Calculated properties

compound & space group & system & method & remark & result \\
\hline
InGa$_3$Al$_2$Sb$_6$ & C2 & neutral aluminum on the gallium site (AlGa) (site 2 of 3), vs. pure elements, 36 atoms/cell & r²SCAN & - & defect formation energy -0.1 eV \\
Hf$_3$Zr$_7$Ga$_3$Sb$_3$ & P$\bar{6}$2m & - & SG4 & - & density of states within about 0.4 eV of the Fermi level 0.619 states/eV per atom \\
Cu$_6$HfZr$_2$As$_6$ & P$\bar{3}$1m & - & r²SCAN & - & volume 17 Å³ per atom \\
NbVO$_5$ & Pnma & substitutional bismuth impurity at the niobium site ($\mathrm{Bi_{Nb}}$), site fraction 1/4 & optB88-vdW & doubtful: it includes the strain energy of another functional's geometry & substitution energy 8.8 eV \\
ordered Al$_{0.5}$In$_{0.5}$N & P4/mmm & - & RPA@r2SCAN & - & energy of mixing from InN and AlN in the Fm-3m structure 285.3 meV/atom \\
Cd$_2$Hg$_3$Zn$_2$Te$_7$ & Cm & substitutional chlorine impurity at the tellurium site (ClTe) (site 3 of 7), site fraction 1/21 & r²SCAN & - & lattice constant a 8.012 Å; lattice constant b 4.629 Å; lattice constant c 25.97 Å; mean distance from the doped site to its 4 nearest neighbours 3.344 Å; change in volume per atom 2.473 % \\
Ca$_3$Zn & Cmcm & neutral boron in an interstitial position ($\mathrm{B_{i}}$), 24 atoms/cell & TM & - & density of states within about 0.4 eV of the Fermi level 0.973 states/eV per atom \\
V2NbMoTe8 & Pmm2 & neutral H interstitial, 24-atom cell & r²SCAN & - & density of states within about 0.4 eV of the Fermi level 0.356 states/eV per atom; spin polarisation near the Fermi level 30.89 %; net spin moment of the cell 3.484 μB; largest spin moment on one atom 1.332 μB \\
BaScCuTe$_2$Se & Cmc2$_1$ & - & HSE06 & - & theoretical band gap 1.0 eV \\
LaYRuCu(110) surface & F$\bar{4}$3m & thickness t = 4.9 Å & HSE06 & - & density of states within about 0.2 eV of the Fermi level 0.529 states/eV per atom \\
ordered Ge$_{0.6875}$Si$_{0.3125}$ & Cm & substitutional antimony impurity at the germanium site (SbGe) (site 2 of 11), x_Sb = 9.09% & r²SCAN & - & lattice constant a 26.35 Å; lattice constant b 4.020 Å; lattice constant c 6.894 Å; mean distance from the doped site to its 4 nearest neighbours 2.638 Å; change in volume per atom 3.833 % \\
TaCo(010) surface & Cmcm & thickness t = 4.1 Å & HSE06 & doubtful: it includes the strain energy of another functional's geometry & surface energy 3.1 J/m² \\
ordered CdSe$_{0.5}$Te$_{0.5}$ & P3m1 & substitutional bismuth impurity at the cadmium site (BiCd) (next to 1 Se and 3 Te), site fraction 1/16 & r2SCAN+D3(BJ)-ATM & doubtful: it includes the strain energy of another functional's geometry & substitution energy 2.3 eV \\
IrS$_2$O$_8$ & C2/m & substitutional fluorine impurity at the oxygen site (FO) (site 1 of 3), site fraction 1/24 & r2SCAN50 & - & theoretical gap between filled and empty levels 3.703 eV; net spin moment of the cell 2 μB; largest spin moment on one atom 0.683 μB \\
TlGeVCl$_6$ & P312 & neutral hydrogen in an interstitial position ($\mathrm{H_{i}}$), 27 atoms/cell & HSE06 & - & theoretical widest gap near the Fermi level 1.042 eV; theoretical gap between filled and empty levels 0.356 eV; net spin moment of the cell 7 μB; largest spin moment on one atom 2.406 μB \\
Ca$_3$Ga$_4$Al$_2$(010) surface & C2/m & thickness t = 4.4 Å & PBEsol & - & density of states within about 0.2 eV of the Fermi level 0.655 states/eV per atom \\
RbMnVBr$_6$(11$\bar{2}$0) surface & P312 & thickness t = 13.3 Å & HSE06 & - & ionization potential 7.3 eV \\
MnHg$_3$Se$_4$ & P$\bar{4}$3m & - & MVS & - & density of states within about 0.4 eV of the Fermi level 0.008 states/eV per atom; largest spin moment on one atom 4.414 μB \\
K$_4$In$_4$AsP$_3$ & P1 & - & HSE06 & doubtful & mean electron mass 0.22 electron masses \\
Hf$_3$GeCN & P$\bar{3}$m1 & substitutional aluminum impurity at the germanium site (AlGe), site fraction 1/6 & HSE06 & - & density of states within about 0.4 eV of the Fermi level 0.239 states/eV per atom \\
Sr$_3$CaFe$_4$O$_{12}$ & P4/mmm & - & r2SCAN+rVV10 & - & density of states within about 0.4 eV of the Fermi level 0.177 states/eV per atom; spin polarisation near the Fermi level 4.51 %; largest spin moment on one atom 3.231 μB \\
ZrCu3 & P63/mmc & (0001) surface, 8.4 Å film & HSE06 & doubtful: it includes the strain energy of another functional's geometry & surface energy 1.7 J/m² \\
Nb$_5$CrMn$_4$(110) surface & P4/mmm & thickness t = 8.6 Å & HSE12 & - & theoretical band gap 0.0 eV \\
LaSO(110) surface & Cmce & thickness t = 8.0 Å & r²SCAN & - & mean distance to the nearest neighbour 2.197 Å; distance between the film's outermost nuclei 7.215 Å; shortest distance between two atoms 2.087 Å \\